## cubic ZrRuCo4 [F-43m]
r²SCAN results
density of states within about 0.2 eV of the Fermi level: 0.956 states/eV per atom
spin polarisation near the Fermi level: -51.02 %
largest spin moment on one atom: 1.735 μB